Computed values

We ran r²SCAN on Ba2Mg12In5 [R-3m] and found that its interband part of Im ε(ω) at a photon energy of 0.5 eV is 136, its interband part of Im ε(ω) at a photon energy of 0.75 eV is 91, its interband part of Im ε(ω) at a photon energy of 1 eV is 65, its interband part of Im ε(ω) at a photon energy of 1.25 eV is 43, its interband part of Im ε(ω) at a photon energy of 1.5 eV is 34 and its interband part of Im ε(ω) at a photon energy of 2 eV is 21.